First-principles data

At the r2SCAN with HSE06 band edges level, Sr on Zr's site in monoclinic ZrO2 in P21/c (in the growth that favours it most, with chemical potentials relative to the elements of -5.67 eV for Sr and -9.04 eV for Zr) (remark: not checked against measurements) shows a ΔE_f(q = 0) with the Fermi energy at the VBM of 4.25 eV, a ΔE_f(q = -2) with the Fermi energy at the VBM of 6.65 eV and a defect formation enthalpy with the Fermi energy at midgap of 1.45 eV.
At the DFT-HSE06 level, a Si(Ga) center in 3C-GaP (μ_i = μ_i(pure element) for every species) (remark: not converged with the cell's size; not checked against measurements) shows a ΔE_f(q = 0) with the Fermi energy at the VBM of 1.91 eV.
According to DFT-HSE06, a Ruᵢ center in ferroelectric NbLiO₃ in #161 (μ_i = μ_i(pure element) for every species) (remark: a lower state may be missing; a hybrid suits this metal reservoir poorly; not checked against measurements) has a ΔE_f(q = +5) with the Fermi energy at the VBM of -12.16 eV and a ΔE_f(q = 0) with the Fermi energy at the VBM of 4.37 eV.
At the r2SCAN with HSE06 band edges level, a Wᵢ center in hexagonal GeO₂ (best-case growth conditions for incorporation, μ_W = -1.38 eV with the elemental standard state as zero) (remark: a lower state may be missing; an unsure finite-size correction; not checked against measurements) shows a ΔE_f(q = +4) with the Fermi energy at the VBM of -7.23 eV and a ΔE_f(q = +3) with the Fermi energy at the VBM of -5.05 eV.
According to r2SCAN with HSE06 band edges, an Al(Zn) center in sphalerite ZnSe (optimal growth conditions for doping, Al at -0.07 eV and Zn at 0 eV on a chemical-potential scale where the pure elements are 0) (remark: not checked against measurements) has a ΔE_f(q = +1) with the Fermi energy at the VBM of -1.53 eV and a defect formation enthalpy with the Fermi energy at midgap of -0.32 eV.
At the r2SCAN with HSE06 band edges level, Au on Mg's site in MgO in Fm-3m (in the growth that favours it most, with chemical potentials relative to the elements of 0 eV for Au and -4.85 eV for Mg) (remark: not checked against measurements) shows a ΔE_f(q = +2) with the Fermi energy at the VBM of -0.48 eV, a ΔE_f(q = +1) with the Fermi energy at the VBM of 0.94 eV, a ΔE_f(q = 0) with the Fermi energy at the VBM of 3.55 eV, a ΔE_f(q = -1) with the Fermi energy at the VBM of 7.13 eV, a ΔE_f(q = -2) with the Fermi energy at the VBM of 13.70 eV and a defect formation enthalpy with the Fermi energy at midgap of 3.55 eV.
According to r2SCAN with HSE06 band edges, an As(Ti) center in rutile TiO₂ in #136 (optimal growth conditions for doping, As at -1.18 eV and Ti at -7.32 eV on a chemical-potential scale where the pure elements are 0) (remark: not checked against measurements) has a ΔE_f(q = +1) with the Fermi energy at the VBM of -1.99 eV and a defect formation enthalpy with the Fermi energy at midgap of -0.30 eV.
According to r2SCAN+rVV10 with HSE06 band edges, a Ga(Cd) center in wurtzite CdS (optimal growth conditions for doping, Ga at 0 eV and Cd at -0.02 eV on a chemical-potential scale where the pure elements are 0) (remark: not checked against measurements) has a ΔE_f(q = +1) with the Fermi energy at the VBM of -1.57 eV and a defect formation enthalpy with the Fermi energy at midgap of -0.46 eV.
According to r2SCAN with HSE06 band edges, interstitial Ni in zinc-blende AlP in F-43m (in the growth that favours it most, with chemical potentials relative to the elements of -0.47 eV for Ni) (remark: a lower state may be missing; not checked against measurements) has a ΔE_f(q = +2) with the Fermi energy at the VBM of 0.59 eV, a ΔE_f(q = +1) with the Fermi energy at the VBM of 0.68 eV, a ΔE_f(q = 0) with the Fermi energy at the VBM of 1.43 eV and a defect formation enthalpy with the Fermi energy at midgap of 1.43 eV.
According to r2SCAN with HSE06 band edges, a Cuᵢ center in α-Ga₂O₃ (best-case growth conditions for incorporation, μ_Cu = 0 eV with the elemental standard state as zero) (remark: a lower state may be missing; not checked against measurements) has a ΔE_f(q = +2) with the Fermi energy at the VBM of -2.27 eV, a ΔE_f(q = +1) with the Fermi energy at the VBM of 0.47 eV and a defect formation enthalpy with the Fermi energy at midgap of 2.36 eV.
At the r2SCAN with HSE06 band edges level, a Clᵢ center in cubic BN in #216 (best-case growth conditions for incorporation, μ_Cl = -1.2 eV with the elemental standard state as zero) (remark: a lower state may be missing; not converged with the cell's size; not checked against measurements) shows a ΔE_f(q = -1) with the Fermi energy at the VBM of 24.79 eV.
According to r2SCAN with HSE06 band edges, an Y(Ga) center in zincblende GaAs (optimal growth conditions for doping, Y at -3.64 eV and Ga at -0.9 eV on a chemical-potential scale where the pure elements are 0) (remark: not checked against measurements) has a ΔE_f(q = +2) with the Fermi energy at the VBM of 2.82 eV, a ΔE_f(q = 0) with the Fermi energy at the VBM of 2.39 eV and a defect formation enthalpy with the Fermi energy at midgap of 2.39 eV.
According to r2SCAN with HSE06 band edges, a Re(Hf) center in polar orthorhombic HfO₂ in #29 (optimal growth conditions for doping, Re at 0 eV and Hf at -6.41 eV on a chemical-potential scale where the pure elements are 0) (remark: not checked against measurements) has a ΔE_f(q = -3) with the Fermi energy at the VBM of 15.34 eV and a defect formation enthalpy with the Fermi energy at midgap of 1.64 eV.
At the r2SCAN with HSE06 band edges level, a Zr(Nb) center in B-Nb₂O₅ (optimal growth conditions for doping, Zr at -9.04 eV and Nb at -7.36 eV on a chemical-potential scale where the pure elements are 0) (remark: not checked against measurements) shows a ΔE_f(q = -1) with the Fermi energy at the VBM of 3.09 eV and a defect formation enthalpy with the Fermi energy at midgap of 1.06 eV.
According to r2SCAN with HSE06 band edges, interstitial Al in bixbyite In2O3 in Ia-3 (in the growth that favours it most, with chemical potentials relative to the elements of -3.66 eV for Al) (remark: a lower state may be missing; an unsure finite-size correction; not checked against measurements) has a ΔE_f(q = +3) with the Fermi energy at the VBM of -4.94 eV and a defect formation enthalpy with the Fermi energy at midgap of -1.03 eV.
At the r2SCAN+rVV10 with HSE06 band edges level, a Mg(As) center in monoclinic As₂Se₃ in #12 (4i site, CN = 6 (Se), d_avg = 2.68 Å, optimal growth limit for incorporation, with μ_Mg − μ_Mg(elemental) = -2.88 eV and μ_As − μ_As(elemental) = -0.2 eV) (remark: not checked against measurements) shows a ΔE_f(q = +1) with the Fermi energy at the VBM of 0.87 eV, a ΔE_f(q = -1) with the Fermi energy at the VBM of 0.54 eV and a defect formation enthalpy with the Fermi energy at midgap of 0.01 eV.
According to r2SCAN+rVV10 with HSE06 band edges, a Pb(W) center in 2H-WS₂ in #194 (optimal growth conditions for doping, Pb at -1.34 eV and W at -2.74 eV on a chemical-potential scale where the pure elements are 0) (remark: the defect may not keep this charge in a larger cell; not checked against measurements) has a ΔE_f(q = -4) with the Fermi energy at the VBM of 11.11 eV.
According to DFT-HSE06, C on O's site in rhombohedral YOF in R-3m (with the pure elements as reservoirs) (remark: not checked against measurements) has a ΔE_f(q = -2) with the Fermi energy at the VBM of 17.59 eV.
At the DFT-HSE06 level, a K(Mo) center in 2H-MoS₂ in #194 (μ_i = μ_i(pure element) for every species) (remark: not converged with the cell's size; a hybrid suits this metal reservoir poorly; not checked against measurements) shows a ΔE_f(q = 0) with the Fermi energy at the VBM of 8.13 eV and a ΔE_f(q = -1) with the Fermi energy at the VBM of 8.41 eV.
At the r2SCAN with HSE06 band edges level, a Tiᵢ center in ferroelectric TaLiO₃ in #161 (best-case growth conditions for incorporation, μ_Ti = -1.33 eV with the elemental standard state as zero) (remark: a lower state may be missing; not checked against measurements) shows a ΔE_f(q = +2) with the Fermi energy at the VBM of -6.79 eV.
According to r2SCAN+rVV10 with HSE06 band edges, Rh on Sn's site in α-SnO in P4/nmm (in the growth that favours it most, with chemical potentials relative to the elements of -1.33 eV for Rh and 0 eV for Sn) (remark: an unsure finite-size correction; the defect may not keep this charge in a larger cell; not checked against measurements) has a ΔE_f(q = +1) with the Fermi energy at the VBM of 4.61 eV.
According to r2SCAN with HSE06 band edges, a Li(C) center in 4H-SiC in #186 (Wyckoff site 2a, coordination number 4 with Si ligands, mean distance 1.89 Å, optimal growth conditions for this dopant, elemental-referenced chemical potentials -0.42 eV (Li) and -0.59 eV (C)) (remark: an unsure finite-size correction; not checked against measurements) has a ΔE_f(q = +3) with the Fermi energy at the VBM of 1.33 eV.
According to DFT-HSE06, Li on Si's site in Si2ON2 in Cmc21 (with the pure elements as reservoirs) (remark: not checked against measurements) has a ΔE_f(q = -3) with the Fermi energy at the VBM of 15.69 eV.
At the r2SCAN with HSE06 band edges level, Ba on Ge's site in GeSi3 in P-4m2 (an ordered alloy, in the growth that favours it most, with chemical potentials relative to the elements of -1.87 eV for Ba and 0 eV for Ge) (remark: not converged with the cell's size; not checked against measurements) shows a ΔE_f(q = 0) with the Fermi energy at the VBM of 5.23 eV, a ΔE_f(q = -1) with the Fermi energy at the VBM of 5.83 eV, a ΔE_f(q = -2) with the Fermi energy at the VBM of 6.79 eV and a defect formation enthalpy with the Fermi energy at midgap of 5.23 eV.